We ran r²SCAN on a (011̄2)-oriented BaZn₃(BO₃)₂F₂ surface (P3̄) (top layer ZnO₂F, then O) and found that its surface energy σ is 0.77 J/m^2.
When a (001)-oriented RbSn₂Br₅ surface (I4/mcm) (top layer a half layer of Rb, then 2 Br, from the bulk band edges) is calculated with r2SCAN+rVV10, the EA is 2.51 eV.
We ran r2SCAN+U on a (111)-oriented Y₂FeCrO₆ surface (P2₁/c) (top layer O, then 3 O) and found that its energy of filled surface states above the top of the valence band is 0.27 eV and its isotropic surface stress f (tensile positive) is 1.4 N/m.
We ran r²SCAN on a (110)-oriented Heusler Ni₂HfSn surface (top layer Ni₂HfSn, then Ni₂HfSn) and found that its electron work function is 4.22 eV.